Computed values

C54 TiSi2 (Fddd), (001) surface, 10.7 Å film
functional: DFT (PBEsol)
work function φ: 3.60 eV
experimental value: TiSi2 (Fddd): work function 4 eV